DFT results

Pd8CuSi2 in Immm, (001) surface, 17.1 Å film | r2SCAN | WF 5.02 eV
LaPd₄Sn₆, (001)-oriented slab, about 10 Å thick (on the ordered crystal's own axes) | HSE06 | WF 4.51 eV
Ta₄WSe₁₀, two-dimensional structure | rMS-RPBEl | WF 5.20 eV
Pd₂AuAg₂In₂ in No. 12, (100) face, 4.6 Å film | HSE06 (remark: doubtful) | WF 4.14 eV
Hf₂TaSe₆ in No. 148, two-dimensional structure, 4 layers | HSEsol | WF 5.02 eV
Ru₂Co₃ in No. 71, (110) face, 8.4 Å film | r2SCAN+rVV10 | WF 5.05 eV
AgSn in No. 87, (100) face, 5.3 Å film | r2SCAN | WF 4.51 eV
BaSrPdAl in No. 160, (112̄0) face, 4.4 Å film | PBEsol | WF 2.72 eV
Co₂Zn₂Ga in No. 127, (100) face, 11.8 Å film | PBEsol | WF 4.38 eV
ZrRu₂Si₂ in No. 139, (100) face, 6.1 Å film | vdW-DF2 | WF 4.88 eV
PdNiSn₂ in No. 164, (101̄0) face, 10.4 Å film | r2SCAN | WF 4.42 eV
SrAu₂Ag₂ in No. 139, (100) face, 4.1 Å film | vdW-DF3-opt2 | WF 4.01 eV
Ti₂GaN, (112̄0)-oriented slab, about 9 Å thick (on the ordered crystal's own axes), with Zr for the outermost Ti | PBEsol | WF 3.18 eV
TaCo₂B₄ in No. 71, (001) face, 12.4 Å film | HSE06 | WF 5.28 eV
BaRh₂In in No. 166, (101̄0) face, 8.0 Å film | HSE06 | WF 3.24 eV
GeBiSbTe₄ in No. 6, two-dimensional structure, 2 layers | rev-vdW-DF2 (remark: doubtful) | WF 5.38 eV
FePt₄Pd₄ in No. 139, (110) face, 11.6 Å film | PBEsol | WF 5.26 eV
Pt₈Ge in No. 139, (001) face, 5.9 Å film | HSE06 | WF 5.63 eV
Zr₂WVC₄ in No. 160, (112̄0) face, 7.9 Å film | PBEsol | WF 3.68 eV
Sc₃Cu₄Si₂ in No. 189, (101̄0) face, 11.0 Å film | WC | WF 3.17 eV
Pt₂Au in No. 139, (110) face, 5.9 Å film | optB88-vdW | WF 5.91 eV
BaCuSn₂ in No. 63, (001) face, 6.9 Å film | r2SCAN | WF 3.63 eV
ReOF₂, neutral fluorine vacancy (V_{F}) (site 2 of 2) in a sheet, 32-atom cell | BLYP (remark: doubtful) | WF 6.54 eV
Ti₂Ta₂Zn in No. 69, (100) face, 5.2 Å film | HSE06 | WF 3.70 eV
Ti₂ZnGe₃ in No. 38, (110) face, 7.7 Å film | PBEsol | WF 4.28 eV
Sc₄Ru₃Si in No. 123, (110) face, 4.6 Å film | HSE06 | WF 4.25 eV
MnHfSb₂ in No. 164, (101̄0) face, 3.4 Å film | BLYP | WF 4.09 eV
In₈Al, (100)-oriented slab, about 10 Å thick, with Pb for the outermost In | optB88-vdW | WF 3.68 eV
Ba₂VS₄ in No. 139, (001) face, 15.6 Å film | PBEsol | WF 3.70 eV
ScNiAlN in No. 129, (100) face, 8.3 Å film | PBEsol | WF 3.66 eV
CuAl4 in I4/mmm, (110) surface, 6.0 Å film | PBEsol | WF 4.53 eV
Ta₂BSe₂, phosphorus atom occupying a selenium lattice site (P_{Se}) in a sheet, 1 in 14 | PBEsol (remark: doubtful) | WF 5.09 eV